DFT results

With GGA-PBEsol, we obtain for W2RuPt (Pmm2) a density of states within about 0.2 eV of the Fermi energy of 0.764 states/eV per atom and an average vF of 4.259 10⁵ m/s.